Simulation summary

anti-ThCr2Si2-type Er2BiO2 (I4/mmm)
functional: SevenNet-0 (machine-learned potential)
remark: without LO-TO splitting
highest optical phonon frequency at Γ: 412 cm-1